DFT results

Q: What does HSE06 ΔSCF give for a Ge atom (bonded to 4 Si at 2.41 to 2.70 Å; 2.1 Å from the defect's centre; 6.6 Å into the Si0.75Ge0.25 from the interface) at a Ge vacancy (charge -2; 7.7 Å into the Si0.75Ge0.25 from the interface) in a stack of SiO2 on strained Si0.75Ge0.25(001) lattice-matched in plane to Si (remark: atoms' shifts narrowly missed their lab check; one small model of the interface; the alloy is an ordered stand-in)?
A: The change in the same atom's Ge 2p binding energy on introducing the defect is -1.06 eV.

Q: What does PBEsol ΔSCF on r2SCAN geometries give for a H_i-Sb_Ge pair in Ge (at the measured lattice, charge 0, atom: Ge with 1 H at 1.60 Å, 3 Ge at 2.42 Å and 1 Sb at 3.03 Å, 1.6 Å from the defect) (remark: such values missed their lab check; one k-point can split like atoms by about 0.3 eV)?
A: The Ge 2p core-level shift (CLS) referenced to the ideal bulk crystal is -0.22 eV.